| crystal | space group | case | theory | E_f [eV atom⁻¹] |
|---|---|---|---|---|
| Sn2WTi | P-3m1, no. 164 | - | r²SCAN | -0.09 |
| YMgRu3Zn | R3m | - | r²SCAN | -0.18 |
| Ti3MgO4 | P-1, no. 2 | - | r2SCAN+U | -2.69 |
| Ga2InGe3 | P3m1, no. 156 | - | r²SCAN | 0.03 |
| Cu5InTe4 | P3m1 | - | r2SCAN+rVV10 | -0.12 |
| AlHfVO6 | Pnc2 | - | r²SCAN | -3.12 |
| AuYF6 | C2/m, no. 12 | - | r²SCAN | -2.78 |
| NbSi | Cmcm, no. 63 | no spin | r²SCAN | -0.61 |